VNiGe (P21/m), (100) surface, 10.9 Å film | N12 | density of states within about 0.2 eV of the Fermi level: 0.780 states/eV per atom
CaZn (Pm$\bar{3}$m, no. 221), (101) slab, 10.2 Å thick film | PBEsol | density of states within about 0.2 eV of the Fermi level: 0.832 states/eV per atom